Ba2SrB6O12 (R-3c) by DFT (r2SCAN) → electric field gradient Vzz at Ba 10.5 ×10²¹ V/m², quadrupole asymmetry parameter for barium 0.00, Ba NQCC (absolute value) 59.8 MHz, frequency of the uppermost Ba NQR line 29.9 MHz, electric field gradient Vzz at Sr -9.25 ×10²¹ V/m², quadrupole asymmetry parameter for strontium 0.00
Pd6SiAs2 (P-62m, #189) by DFT (r2SCAN) → Pd 4d projected DOS at the Fermi level (states/eV per Pd atom) 0.33, Si 3p projected DOS at the Fermi level (states/eV per Si atom) 0.21, As 4s projected DOS at the Fermi level (states/eV per As atom) 0.15, As 4p projected DOS at the Fermi level (states/eV per As atom) 0.60
Cu5Sc4Ca (P4/mmm, #123) by DFT (r2SCAN) → mean atomic volume 18 Å³/atom
Al2Au2Eu (P4/nmm, #129) by DFT (r2SCAN) (remark: metallic, and in good metals electrons carry most of the heat) → PBEsol Wiedemann-Franz electronic thermal conductivity κel at 300 K 25 W/(m K), bulk-to-shear modulus ratio 2.81, compressional wave velocity 3.68 km/s, transverse acoustic velocity 1.81 km/s, average sound speed v_avg 2.03 km/s, θD 220 K, amorphous limit of the lattice thermal conductivity 0.54 W/(m K)
IrNi2Fe3 (Cmmm, #65) by DFT (r2SCAN) → Fermi-level density of states 0.75 per eV per atom
Sn3SrSe4 (Cmmm, #65) by r2SCAN+rVV10 → bulk-to-shear modulus ratio 1.87, compressional wave velocity 4.02 km/s, transverse acoustic velocity 2.24 km/s, average sound speed v_avg 2.50 km/s, θD 245 K, amorphous limit of the lattice thermal conductivity 0.51 W/(m K)
Ru2PuYb (R-3m, #166) by DFT (r2SCAN) → maximum ρλ over the transport axes 15.3 ×10⁻¹⁶ Ω m², transport spin polarization -30 %
PtKRbP2 (Cmcm, #63) by r2SCAN+SOC → VB spin splitting 0.00 meV, valence-band linear Rashba/Dresselhaus spin-splitting coefficient 0.00 eV Å, conduction band spin-splitting energy 0.00 meV, CB spin-splitting coefficient α 0.00 eV Å